DFT results

crystal, symmetry, method, remark, result
intermetallic YZn₃Ga₂, C2/m, r2SCAN, -, colour CIELAB (L*) 81; colour CIELAB (a*) 2; colour CIELAB (b*) -1; colour CIELAB (C*) 2
cesium sodium zinc sulfide (CsNaZnS₂), C2/c, r²SCAN+rVV10, elastically unstable, elastic constant (C46) 10.4 GPa